Q: What does one-shot HSE06 on r2SCAN+rVV10 orbitals and geometries give for a free-standing (101) slab of tetragonal (P42/nmc) HfO2 with 6 cation layers (indexed on a 3.6 × 3.6 × 5.2 Å cell, bare, doped with 1 Y for Hf and 1 interstitial H per 45 Å² cell, dopants in the outermost cation layer) (remark: not checked against measurements; the doped film is only metastable)?
A: The solution energy (taking up bixbyite Y2O3 and H2O and giving off monoclinic HfO2) is -1.852 eV per Y.